crystal; symmetry; system; theory; result
Ca4TeSF4; C2/m, monoclinic; -; r2SCAN; "lowest zone-center optical phonon frequency (negative if imaginary) 57.01 1/cm; one-third of the trace of the high-frequency dielectric tensor 3.462; orientationally averaged refractive index in the long-wavelength limit 1.861"
ordered ZnS0.4Se0.6; Imm2, orthorhombic; uniaxially strained by +2.4% along [010], zero transverse strain; MACE-MPA-0 (machine-learned potential); "strain energy E_s 4.141 meV/atom; uniaxial stress σ (positive in tension) 2.424 GPa"
Zr3ScIn2Al2; I4mm; -; HSE06; "density of states N(E) averaged over approximately E_F ± 0.4 eV 0.541 states/eV per atom; VRH shear modulus G 59.41 GPa; polycrystalline Young's modulus (Hill) 148.1 GPa; Γ-point frequency of the computational cell's topmost phonon branch 315.8 1/cm; Zr2InAl–Sc2InAl mixing energy (P4/mmm endmembers as reference) 11.06 meV/atom; polycrystalline Poisson's ratio ν (Hill average) 0.246"
ZnMg3SeTe2S; Pm; -; TASK; hole effective mass (harmonic mean over directions) 0.638 m₀